r2SCAN+U predicts that LiCeP₄O₁₂ in C2/c, monoclinic has a modulus of elasticity in shear of 33.3 GPa, an elastic modulus of 83.4 GPa, a Poisson coefficient of 0.25, a calculated density of 3.30 g/cm3, an inverse volume compressibility of 54.5 GPa and a universal anisotropy factor AU of 0.62.
r²SCAN predicts that Ag2S in Cmcm has an energy offset between the first and second valence bands of 0.24 eV.
r2SCAN+U predicts that CoGa(BO₃)₂ in R-3, rhombohedral has a first-order pressure coefficient of the electronic gap of 17.5 meV/GPa, a calculated volume deformation potential of the band gap aV of -3.86 eV, a calculated dE_g^dir/d ln V of -3.77 eV and an inverse volume compressibility of 220 GPa.
r²SCAN gives Sc3Pd2Al9 in Immm a dNN(Pd–Al) of 2.53 Å, a shortest Al–Al bond length of 2.54 Å and a dNN(Sc–Al) of 3.00 Å.
r2SCAN+rVV10 predicts that Rb3AsSe4 in Pnma has an E above hull of 0.0 meV/atom, an E_coh of 3.03 eV atom⁻¹ and a calculated density of 3.97 g/cm3.
r²SCAN gives Ca₃NiC₄ in C2/m, monoclinic an ε′(633 nm) of 2.4 and an imaginary part of the dielectric constant at a wavelength of 633 nm of 4.5.
r²SCAN predicts that HfRhCuIn in F-43m, cubic has a Hf 5d PDOS per atom integrated over occupied states of 3.0, an occupied Hf 5d band center relative to the Fermi level of -2.71 eV, a Rh 4d PDOS per atom integrated over occupied states of 8.4, an occupied Rh 4d band center relative to the Fermi level of -2.68 eV, a Cu 3d PDOS per atom integrated over occupied states of 9.7 and an occupied Cu 3d band center relative to the Fermi level of -3.49 eV.
r2SCAN+rVV10 gives Rb₂Y₂US₆ in C2/m, monoclinic a cell volume per atom of 29 Å³ per atom.